Relaxed structures from a DFT study of a Si vacancy near the interface of SiO2 on 4H-SiC(1-100)

They can include metastable forms and reference structures, such as a clean host or a free molecule. Learned potentials proposed many of the starting structures, and made any amorphous part.

A periodic cell (C80H4O69Si111, charge +1, net moment 1 μB), relaxed in r2SCAN:
264
Lattice="12.3112 0 0 0 10.0772 0 -0.1149 0.7693 25.09" pbc="T T T"
O 6.162 1.962 0.054
C 4.597 7.278 0.115
C 7.732 7.069 0.242
C 1.502 7.192 0.223
H 3.064 10.061 0.174
Si 7.451 5.173 0.316
Si 1.492 5.294 0.291
Si 10.716 5.131 0.356
C 10.729 7.03 0.372
Si 3.153 2.81 1.041
Si 0.011 2.666 1.138
C 3.13 4.698 1.122
Si 3.061 7.782 1.119
Si 6.155 7.755 1.066
Si 9.133 2.705 1.208
C -0.005 4.547 1.172
C 9.087 4.537 1.159
Si 9.209 7.742 1.214
Si 12.285 7.763 1.173
C 6.183 9.612 1.191
C 3.064 9.661 1.196
C 9.194 9.655 1.179
C 12.246 9.651 1.184
C 6.15 2.201 1.375
Si 1.518 0.217 2.033
Si 4.624 0.154 2.039
C 1.615 2.113 1.984
C 4.79 2.136 1.973
Si 7.677 0.127 2.112
Si 10.736 0.192 2.094
C 7.471 2.091 2.062
C 10.725 2.09 2.054
Si 0.002 5.21 2.943
Si 6.225 5.244 2.885
Si 9.209 5.208 2.94
Si 3.105 5.262 2.903
C -0.004 7.111 2.933
C 6.169 7.134 2.864
C 3.083 7.151 2.9
C 9.226 7.107 2.962
Si 1.561 2.724 3.785
Si 4.646 2.726 3.81
Si 10.764 2.712 3.823
C 1.564 4.611 3.807
C 4.652 4.607 3.756
C 7.694 4.591 3.847
C 10.763 4.596 3.815
Si 7.69 7.735 3.83
Si 10.773 7.737 3.841
Si 1.536 7.755 3.815
Si 4.622 7.752 3.791
C 1.526 9.648 3.808
C 4.62 9.65 3.813
C 10.757 9.627 3.848
Si 7.646 2.713 3.863
C 7.691 9.629 3.865
Si -0.005 0.193 4.716
Si 3.067 0.195 4.699
Si 6.146 0.19 4.735
Si 9.235 0.186 4.744
C 0.007 2.092 4.679
C 3.092 2.092 4.664
C 6.138 2.081 4.729
C 9.216 2.082 4.697
Si 1.54 5.234 5.598
Si 4.628 5.234 5.572
Si 7.69 5.231 5.62
Si 10.766 5.231 5.601
C 1.536 7.129 5.595
C 4.621 7.129 5.569
C 7.689 7.122 5.598
C 10.769 7.122 5.608
Si -0.006 2.714 6.47
Si 3.074 2.712 6.461
Si 6.147 2.711 6.492
Si 9.23 2.712 6.493
C -0.009 4.603 6.483
C 3.086 4.601 6.473
C 6.144 4.598 6.472
C 9.236 4.599 6.493
Si -0.007 7.748 6.502
Si 3.077 7.748 6.483
Si 6.153 7.748 6.485
Si 9.232 7.749 6.499
C -0.008 9.638 6.489
C 3.069 9.639 6.473
C 6.151 9.634 6.49
C 9.235 9.637 6.506
C 1.525 2.086 7.342
C 4.606 2.082 7.333
C 7.69 2.084 7.361
C 10.776 2.093 7.382
Si 1.527 10.268 7.375
Si 4.606 10.264 7.365
Si 7.694 10.268 7.384
Si 10.775 10.271 7.399
Si 6.139 5.23 8.248
C 6.16 7.121 8.249
Si -0.025 5.231 8.279
Si 3.076 5.227 8.278
Si 9.232 5.232 8.276
C -0.018 7.124 8.283
C 3.079 7.122 8.264
C 9.229 7.126 8.27
Si 1.508 2.702 9.125
Si 4.608 2.708 9.092
Si 7.685 2.712 9.135
C 1.512 4.592 9.144
C 7.675 4.599 9.102
C 4.611 9.619 9.126
C 7.698 9.637 9.149
Si 10.773 2.718 9.186
C 4.623 4.597 9.17
C 10.752 4.609 9.21
Si 1.531 7.747 9.157
Si 4.636 7.735 9.15
Si 7.693 7.752 9.16
Si 10.75 7.753 9.189
C 1.519 9.634 9.153
C 10.775 9.642 9.175
C 3.068 2.05 9.917
C 6.127 2.074 9.963
C 9.219 2.084 10.024
Si 3.075 10.23 10.018
Si 6.145 10.267 10.003
C 0.005 2.102 10.103
Si -0.005 10.274 10.089
Si 9.235 10.277 10.054
Si 1.498 5.238 10.922
Si 7.661 5.238 10.855
C 1.532 7.129 10.932
C 4.675 7.115 10.933
C 7.694 7.136 10.94
Si 4.659 5.222 10.992
Si 10.735 5.26 11.025
C 10.726 7.153 10.995
Si 3.048 2.701 11.619
Si 6.08 2.678 11.723
Si 9.227 2.688 11.802
C 3.044 4.589 11.751
C 9.136 4.564 11.78
Si 3.121 7.698 11.784
Si -0.017 7.766 11.816
Si 6.185 7.803 11.835
C 3.086 9.57 11.8
C 6.151 9.676 11.767
C 9.235 9.695 11.84
Si 0 2.757 11.93
C 6.219 4.551 11.862
C -0.032 4.652 11.932
Si 9.188 7.819 11.883
C -0.006 9.629 11.885
C 4.528 2.09 12.597
C 7.619 2.116 12.635
C 1.623 2.049 12.651
C 10.751 2.088 12.719
Si 1.578 10.222 12.697
Si 4.604 10.277 12.661
Si 7.662 10.328 12.681
Si 10.773 10.292 12.798
O 8.709 4.946 13.152
O 3.285 6.925 13.237
O 12.249 7.106 13.317
Si 7.166 4.448 13.532
Si 2.991 5.333 13.465
O 6.389 7.489 13.461
O 8.98 7.561 13.513
Si 0.079 5.508 13.628
H 10.685 2.481 13.745
O 7.323 2.834 13.888
O 2.13 2.524 13.951
Si 3.774 2.771 14.135
H 4.64 9.816 14.065
O 1.561 5.243 14.206
O 1.724 9.718 14.229
O 7.618 9.716 14.193
O 4.009 4.4 14.334
Si 7.658 8.085 14.341
O 10.818 9.822 14.367
O 11.357 5.096 14.8
O 6.65 5.116 14.873
O 4.203 2.065 15.496
O 2.778 7.739 15.749
Si 1.748 8.999 15.675
O 7.635 7.802 15.932
Si 11.17 9.402 15.899
O 0.223 8.519 15.966
O 10.978 3.09 16.449
Si 11.294 4.678 16.365
Si 6.09 5.159 16.387
O 5.061 6.412 16.443
O 9.939 8.655 16.602
O 11.478 0.607 16.812
Si 3.977 7.526 16.833
O 2.266 10.096 16.766
Si 4.178 2.83 16.926
O 5.457 3.789 16.969
O 2.917 3.833 17.08
O 0.419 4.926 17.11
O 10.092 5.434 17.122
O 4.614 9.024 17.102
Si 8.485 8.349 17.241
O 7.391 5.27 17.29
Si 11.643 2.03 17.477
O 0.88 2.42 17.733
Si 3.576 10.145 17.733
Si 1.492 3.919 17.814
O 4.157 1.569 17.949
O 7.755 9.648 17.944
Si 8.763 5.537 18.043
O 3.255 7.092 18.225
O 8.646 7.151 18.361
O 10.956 2.132 18.933
O 8.822 4.394 19.218
O 3.183 9.583 19.206
O 1.754 4.354 19.348
Si 7.974 10.209 19.484
Si 3.307 8.001 19.565
O 9.543 9.795 19.634
O 7.83 1.789 19.798
O 4.761 7.739 20.217
Si 8.486 3.254 20.355
O 11.642 8.162 20.378
O 6.978 9.291 20.439
Si 11.204 2.155 20.534
O 2.034 7.6 20.453
Si 1.133 4.336 20.832
Si 10.608 9.369 20.763
O 0.131 3.081 20.992
O 9.837 2.788 21.127
O 0.33 5.736 21.062
Si 0.569 7.34 21.066
Si 6.072 8.081 21.087
O 11.458 10.72 21.08
O 6.85 6.675 21.368
O 7.695 4.153 21.509
O 2.37 4.122 21.894
O 9.597 8.926 21.948
Si 7.694 5.606 22.266
O 9.146 6.364 22.459
O 5.501 8.516 22.534
O 0.622 7.883 22.583
Si 9.311 7.859 23.093
O 2.925 9.048 23.1
Si 2.704 4.528 23.41
O 3.987 5.552 23.573
Si 1.399 8.809 23.625
Si 4.456 9.055 23.602
O 0.747 10.313 23.669
O 7.194 5.411 23.837
O 4.924 10.64 23.795
O 7.612 0.944 23.872
O 10.479 0.88 23.892
O 1.401 5.371 23.906
O 7.944 8.233 23.949
H 10.656 5.458 24.047
O 10.607 8.114 24.046
O 2.974 3.297 24.491
Si 11.977 1.049 24.554
Si 6.182 1.108 24.634
Si 9.062 1.214 24.6
O -0.084 2.667 24.752
O 9.045 2.835 24.806
Si 4.428 6.152 25.059

A periodic cell (C80H4O69Si111, charge +1, net moment 1 μB), relaxed in r2SCAN:
264
Lattice="12.3112 0 0 0 10.0772 0 -0.1149 0.7693 25.09" pbc="T T T"
Si 4.499 5.37 0.123
C 4.609 7.27 0.128
H 3.064 0.025 0.153
Si 6.79 3.247 0.231
C 1.525 7.25 0.208
C 7.809 7.451 0.176
Si 10.844 5.225 0.342
Si 1.511 5.367 0.291
C 10.781 7.103 0.362
Si 0.057 2.716 1.14
Si 3.06 2.876 1.089
C 5.91 4.618 1.08
Si 3.07 7.838 1.119
Si 6.109 7.847 1.078
C 6.197 9.74 1.126
Si 9.33 2.739 1.216
C 0.058 4.603 1.177
C 3.045 4.758 1.165
Si 0.023 7.836 1.155
Si 9.334 7.87 1.24
C 3.077 9.699 1.175
C 9.251 9.747 1.168
C 12.287 9.707 1.169
C 9.418 4.561 1.259
C 7.709 2.233 1.886
Si 1.546 0.267 2.034
Si 4.622 0.279 2.007
Si 7.693 0.327 2.025
C 1.581 2.158 2.022
Si 10.798 0.254 2.097
C 4.447 2.143 2.056
C 10.851 2.133 2.07
Si 6.129 5.275 2.848
C 6.162 7.186 2.837
Si 3.069 5.323 2.938
Si 9.222 5.298 2.94
C -0.002 7.174 2.915
C 3.074 7.21 2.9
C 9.23 7.193 2.947
Si 0.01 5.272 2.95
Si 7.664 2.798 3.712
Si 1.549 2.776 3.813
Si 4.604 2.799 3.795
Si 10.784 2.775 3.832
C 1.544 4.665 3.836
C 4.605 4.681 3.799
C 7.665 4.679 3.764
C 10.775 4.663 3.828
Si 1.537 7.817 3.816
Si 4.615 7.822 3.782
Si 7.679 7.832 3.791
Si 10.785 7.806 3.839
C 1.531 9.705 3.808
C 4.624 9.709 3.785
C 7.692 9.731 3.791
C 10.772 9.69 3.843
C 6.153 2.16 4.64
Si 0.003 0.252 4.723
Si 3.077 0.252 4.693
Si 6.151 0.268 4.683
Si 9.226 0.263 4.707
C 0.006 2.148 4.705
C 3.073 2.149 4.696
C 9.211 2.158 4.655
Si 1.53 5.289 5.617
Si 4.606 5.296 5.582
Si 7.674 5.296 5.564
Si 10.766 5.29 5.607
C 1.53 7.184 5.593
C 4.614 7.19 5.56
C 7.684 7.195 5.559
C 10.77 7.18 5.599
Si 6.154 2.769 6.433
C 6.142 4.657 6.445
Si -0.011 2.767 6.485
Si 3.065 2.767 6.474
Si 9.22 2.769 6.458
C -0.017 4.655 6.497
C 3.073 4.657 6.49
C 9.219 4.66 6.46
Si -0.008 7.803 6.502
Si 3.074 7.803 6.479
Si 6.15 7.812 6.46
Si 9.225 7.81 6.476
C -0.008 9.69 6.49
C 3.067 9.691 6.468
C 6.153 9.7 6.454
C 9.231 9.699 6.475
Si 4.611 0.241 7.345
C 4.617 2.136 7.308
C 7.684 2.139 7.331
Si 1.528 0.241 7.377
Si 7.691 0.246 7.357
Si 10.768 0.247 7.386
C 1.518 2.135 7.355
C 10.762 2.147 7.371
Si 6.138 5.277 8.225
C 6.158 7.171 8.225
C 9.225 7.175 8.246
Si -0.031 5.277 8.286
Si 3.069 5.274 8.284
Si 9.221 5.28 8.252
C -0.021 7.17 8.28
C 3.073 7.168 8.261
Si 1.503 2.744 9.132
Si 4.613 2.752 9.073
Si 7.679 2.755 9.112
C 7.67 4.643 9.085
Si 4.635 7.779 9.134
Si 7.689 7.797 9.138
C 4.612 9.664 9.11
C 7.696 9.683 9.127
Si 10.762 2.76 9.176
C 1.505 4.634 9.151
C 4.624 4.641 9.158
C 10.739 4.652 9.2
Si 1.527 7.789 9.158
Si 10.745 7.796 9.175
C 1.517 9.675 9.153
C 10.77 9.685 9.164
C 3.072 2.09 9.908
C 6.126 2.113 9.95
C 9.21 2.123 10.011
Si 3.076 10.269 10.01
Si 6.145 10.306 9.988
Si 9.23 10.317 10.042
C -0.005 2.138 10.1
Si -0.01 10.311 10.088
Si 7.658 5.272 10.839
Si 1.494 5.271 10.927
C 4.673 7.149 10.917
C 1.527 7.162 10.935
C 7.692 7.171 10.917
Si 4.658 5.255 10.98
Si 10.728 5.293 11.017
C 10.723 7.187 10.979
Si 3.048 2.731 11.614
Si 6.077 2.706 11.711
C 3.045 4.619 11.748
Si 9.219 2.716 11.792
C 6.218 4.58 11.848
C 9.129 4.594 11.772
Si 3.123 7.729 11.777
Si -0.026 7.791 11.816
Si 6.183 7.833 11.815
C 3.086 9.601 11.795
C 6.15 9.707 11.753
C 9.231 9.726 11.83
Si -0.01 2.783 11.925
C -0.041 4.678 11.93
Si 9.186 7.85 11.86
C -0.009 9.655 11.89
C 1.617 2.073 12.644
C 4.525 2.12 12.596
C 7.613 2.138 12.627
C 10.742 2.112 12.718
Si 1.58 10.244 12.704
Si 4.606 10.305 12.653
Si 7.659 10.348 12.676
Si 10.767 10.315 12.8
O 8.703 4.969 13.146
O 3.297 6.95 13.227
O 12.216 7.119 13.316
O 6.388 7.502 13.437
Si 7.16 4.469 13.515
Si 2.994 5.36 13.461
O 8.984 7.577 13.488
Si 0.072 5.523 13.631
H 10.673 2.51 13.74
O 2.115 2.559 13.941
O 7.318 2.857 13.878
Si 3.759 2.791 14.135
H 4.65 9.839 14.054
O 1.562 5.283 14.197
O 1.744 9.732 14.24
O 7.616 9.718 14.187
O 3.994 4.417 14.347
Si 7.659 8.085 14.319
O 10.81 9.829 14.371
O 11.382 5.072 14.824
O 6.625 5.123 14.854
O 4.153 2.049 15.49
O 2.787 7.701 15.734
Si 1.76 8.967 15.668
O 7.644 7.752 15.902
O 0.231 8.479 15.929
Si 11.172 9.357 15.887
Si 11.331 4.612 16.378
Si 6.091 5.103 16.374
O 11.031 3.019 16.453
O 5.06 6.349 16.477
O 9.949 8.589 16.593
O 11.493 0.534 16.838
Si 3.971 7.467 16.831
O 2.271 10.019 16.81
Si 4.185 2.774 16.937
O 5.477 3.719 16.945
O 0.448 4.864 17.137
O 4.626 8.955 17.108
O 2.953 3.799 17.163
O 10.118 5.328 17.157
Si 8.496 8.249 17.224
O 7.414 5.184 17.251
Si 11.686 1.959 17.489
O 0.923 2.352 17.742
Si 3.598 10.07 17.757
O 4.181 1.497 17.945
Si 1.51 3.86 17.86
Si 8.767 5.423 18.041
O 7.74 9.52 17.952
O 3.224 7.036 18.214
O 8.656 7.045 18.344
O 11.018 2.05 18.958
O 8.78 4.257 19.207
O 3.255 9.495 19.245
O 1.721 4.278 19.407
Si 7.956 10.039 19.498
Si 3.325 7.901 19.579
O 9.539 9.676 19.632
O 7.81 1.618 19.812
O 4.772 7.544 20.221
Si 8.47 3.094 20.335
O 11.648 8.055 20.365
O 2.049 7.517 20.477
O 7.007 9.052 20.453
Si 11.223 2.053 20.564
Si 10.598 9.241 20.754
Si 1.129 4.265 20.902
O 9.832 2.67 21.113
O 0.134 2.991 21.07
O 0.329 5.672 21.139
Si 0.582 7.276 21.095
Si 6.071 7.86 21.122
O 11.425 10.6 21.107
O 7.66 3.94 21.503
O 6.788 6.436 21.535
O 2.391 4.111 21.948
O 9.541 8.68 21.88
Si 7.607 5.299 22.403
O 5.498 8.361 22.539
O 9.027 6.151 22.647
O 0.589 7.916 22.581
Si 9.313 7.673 23.078
O 2.941 8.993 23.056
Si 2.733 4.552 23.459
Si 1.418 8.834 23.604
Si 4.468 8.98 23.578
O 4.077 5.494 23.706
O 0.803 10.355 23.652
O 4.985 10.533 23.696
O 7.699 0.896 23.874
O 10.547 0.904 23.859
O 7.184 4.875 23.943
O 1.463 5.482 23.888
H 10.81 5.583 24.024
O 7.832 7.969 24.015
O 10.502 8.186 24.041
Si 12.037 1.102 24.539
Si 6.184 1.159 24.512
O 2.882 3.325 24.548
Si 9.138 1.263 24.577
O 5.93 2.759 24.588
O -0.047 2.722 24.744
O 9.174 2.891 24.774

A periodic cell (C80H4O69Si111, charge +2), relaxed in r2SCAN:
264
Lattice="12.3112 0 0 0 10.0772 0 -0.1149 0.7693 25.09" pbc="T T T"
O 6.093 2.15 0.002
Si 4.595 5.181 0.141
C 4.643 7.158 0.15
Si 7.688 5.16 0.171
C 7.759 7.088 0.221
C 1.517 7.176 0.24
H 3.035 10.025 0.181
Si 10.792 5.173 0.327
Si 1.509 5.284 0.297
C 10.753 7.06 0.359
C 6.537 2.849 1.039
Si 12.291 2.656 1.139
Si 2.949 2.773 1.1
C 6.178 4.339 1.081
C 9.2 4.574 1.123
Si 3.081 7.733 1.133
Si 6.161 7.766 1.071
Si 9.24 2.751 1.194
C 0.02 4.539 1.165
C 3.094 4.635 1.185
Si 9.225 7.773 1.204
Si 12.294 7.759 1.182
C 3.039 9.633 1.206
C 12.227 9.638 1.185
C 6.136 9.7 1.221
C 9.173 9.685 1.174
C 1.52 2.065 2.039
C 7.532 2.201 1.964
Si 1.477 0.17 2.051
Si 4.555 0.173 2.088
Si 7.652 0.226 2.088
Si 10.72 0.185 2.097
C 10.74 2.084 2.07
C 6.156 7.082 2.84
Si -0.014 5.203 2.948
Si 6.153 5.164 2.887
Si 9.211 5.233 2.923
C 3.063 7.117 2.915
C 9.22 7.122 2.946
C 12.293 7.099 2.937
Si 3.059 5.232 2.951
Si 1.502 2.703 3.829
Si 7.645 2.746 3.814
Si 10.745 2.711 3.838
C 1.525 4.587 3.834
C 4.601 4.556 3.776
C 7.674 4.608 3.811
C 10.744 4.594 3.812
Si 1.515 7.732 3.832
Si 4.607 7.718 3.788
Si 7.674 7.735 3.809
Si 10.759 7.735 3.845
C 1.496 9.621 3.822
C 4.586 9.627 3.833
C 7.666 9.645 3.832
C 10.735 9.624 3.848
Si 4.553 2.681 3.855
Si 3.028 0.158 4.727
Si 6.13 0.173 4.725
Si 9.206 0.183 4.737
Si 12.276 0.177 4.733
C 3.031 2.055 4.696
C 6.115 2.067 4.657
C 9.184 2.082 4.678
C 12.278 2.076 4.706
Si 1.509 5.22 5.623
Si 4.595 5.207 5.596
Si 7.672 5.235 5.602
Si 10.746 5.227 5.605
C 1.514 7.111 5.605
C 4.602 7.105 5.564
C 7.672 7.126 5.581
C 10.751 7.116 5.607
Si 3.04 2.699 6.492
Si 6.124 2.703 6.471
Si 9.203 2.707 6.487
Si 12.274 2.704 6.492
C 3.057 4.585 6.488
C 6.128 4.586 6.457
C 9.21 4.595 6.479
C 12.274 4.591 6.494
Si -0.029 7.738 6.513
Si 3.057 7.728 6.494
Si 6.137 7.738 6.481
Si 9.214 7.745 6.498
C 3.044 9.617 6.488
C 6.13 9.626 6.48
C 9.212 9.634 6.497
C 12.28 9.626 6.497
C 4.589 2.07 7.321
C 7.662 2.075 7.341
C 1.495 2.072 7.356
C 10.743 2.085 7.383
Si 1.502 10.253 7.391
Si 4.588 10.25 7.368
Si 7.673 10.257 7.381
Si 10.75 10.263 7.404
Si 6.124 5.22 8.245
C 6.145 7.111 8.24
Si 3.056 5.217 8.294
Si 9.213 5.227 8.273
Si 12.264 5.223 8.292
C -0.036 7.115 8.288
C 3.063 7.109 8.269
C 9.212 7.12 8.264
Si 1.487 2.694 9.14
Si 4.594 2.7 9.092
Si 7.663 2.705 9.13
C 1.492 4.583 9.15
C 7.658 4.591 9.095
C 4.596 9.611 9.123
C 7.68 9.63 9.144
Si 10.749 2.712 9.192
C 4.61 4.588 9.165
C 10.73 4.602 9.209
Si 1.514 7.738 9.165
Si 4.623 7.726 9.152
Si 7.677 7.745 9.159
Si 10.732 7.746 9.193
C 1.501 9.625 9.159
C 10.756 9.635 9.175
C 3.053 2.043 9.914
C 6.111 2.066 9.959
C 9.195 2.076 10.018
Si 3.06 10.222 10.021
Si 6.129 10.259 10.005
C -0.017 2.094 10.106
Si -0.024 10.267 10.095
Si 9.217 10.27 10.056
Si 1.485 5.232 10.929
Si 7.647 5.232 10.853
C 1.52 7.122 10.935
C 4.665 7.109 10.93
C 7.681 7.13 10.935
Si 4.649 5.216 10.993
Si 10.722 5.255 11.028
C 10.713 7.148 10.994
Si 3.038 2.696 11.621
Si 6.067 2.673 11.723
C 3.036 4.585 11.748
Si 9.21 2.683 11.801
C 9.123 4.558 11.775
Si 3.111 7.695 11.785
Si -0.029 7.762 11.818
Si 6.175 7.798 11.837
C 3.075 9.565 11.797
C 6.138 9.671 11.765
C 9.221 9.691 11.839
Si -0.015 2.753 11.938
C 6.208 4.546 11.858
C -0.043 4.647 11.931
Si 9.176 7.814 11.883
C -0.019 9.624 11.885
C 4.516 2.085 12.594
C 7.605 2.112 12.633
C 1.612 2.044 12.653
C 10.734 2.085 12.718
Si 1.569 10.216 12.699
Si 4.593 10.272 12.662
Si 7.649 10.325 12.681
Si 10.762 10.289 12.8
O 8.699 4.942 13.144
O 3.285 6.923 13.235
O 12.239 7.103 13.316
Si 7.158 4.447 13.532
Si 2.992 5.332 13.464
O 6.382 7.487 13.46
O 8.971 7.556 13.51
Si 0.08 5.505 13.626
H 10.662 2.478 13.743
O 7.308 2.832 13.884
O 2.125 2.521 13.95
Si 3.77 2.77 14.135
H 4.628 9.81 14.064
O 1.562 5.243 14.2
O 1.728 9.702 14.223
O 7.608 9.713 14.192
O 4.012 4.398 14.326
Si 7.652 8.083 14.342
O 10.823 9.822 14.366
O 11.372 5.083 14.799
O 6.655 5.126 14.87
O 4.208 2.071 15.495
Si 1.76 8.996 15.677
O 2.79 7.736 15.764
O 7.643 7.808 15.934
Si 11.185 9.411 15.899
O 0.234 8.521 15.97
Si 11.325 4.694 16.37
Si 6.112 5.166 16.391
O 10.997 3.11 16.471
O 5.081 6.416 16.457
O 9.951 8.672 16.601
O 11.503 0.622 16.803
Si 3.996 7.531 16.843
O 2.281 10.106 16.751
Si 4.201 2.842 16.922
O 5.489 3.788 16.963
O 2.953 3.86 17.08
O 0.448 4.94 17.125
O 10.125 5.486 17.09
O 4.627 9.033 17.106
Si 8.499 8.362 17.234
O 7.422 5.273 17.284
Si 11.685 2.041 17.472
O 0.924 2.431 17.716
Si 3.588 10.161 17.722
Si 1.529 3.932 17.817
O 4.173 1.581 17.946
O 7.777 9.666 17.938
Si 8.802 5.56 18.015
O 3.286 7.102 18.246
O 8.662 7.167 18.356
O 11.021 2.144 18.941
O 8.912 4.405 19.172
O 3.18 9.608 19.196
O 1.804 4.343 19.36
Si 8.021 10.241 19.463
Si 3.326 8.035 19.568
O 9.588 9.809 19.611
O 7.896 1.82 19.766
O 4.78 7.808 20.236
Si 8.567 3.275 20.306
O 11.663 8.155 20.403
O 7.013 9.359 20.444
Si 11.269 2.169 20.536
O 2.065 7.628 20.472
Si 10.651 9.394 20.746
Si 1.201 4.329 20.849
O 0.197 3.079 21.026
O 11.518 0.652 21.073
O 9.897 2.809 21.117
O 0.401 5.73 21.087
Si 0.604 7.339 21.075
Si 6.11 8.143 21.073
O 6.913 6.741 21.3
O 7.775 4.21 21.435
O 2.446 4.105 21.925
O 9.629 9.021 21.95
Si 7.793 5.673 22.148
O 9.231 6.448 22.383
O 0.652 7.87 22.6
O 5.558 8.535 22.552
Si 9.365 7.926 23.064
O 2.962 9.026 23.151
Si 2.767 4.466 23.452
Si 1.423 8.797 23.638
Si 4.5 9.018 23.632
O 4.142 5.337 23.734
O 7.309 5.472 23.72
O 0.762 10.3 23.689
O 10.472 0.89 23.891
O 7.572 1.046 23.927
O 1.505 5.39 23.907
O 7.993 8.275 23.937
O 4.916 10.633 23.859
H 10.724 5.511 24.012
O 10.649 8.164 24.039
Si 11.973 1.035 24.55
Si 9.062 1.249 24.601
O 2.88 3.216 24.573
Si 6.14 1.208 24.681
O -0.089 2.656 24.76
O 9.097 2.876 24.799
